Within r2SCAN, Y2Ni2Au in P4/mbm is found to have an elastic constant C11 of 136 GPa, an elastic constant C12 of 79.2 GPa, an elastic constant C13 of 78.2 GPa, an elastic constant C33 of 139 GPa, an elastic constant C44 of 40.8 GPa and an elastic constant C66 of 36.4 GPa. ZnV4C2Sb in #187 was studied in r2SCAN, where its elastic constant C11 equals 275 GPa, its elastic constant C12 equals 106 GPa, its elastic constant C13 equals 92.7 GPa, its elastic constant C33 equals 253 GPa and its elastic constant C44 equals 75.0 GPa.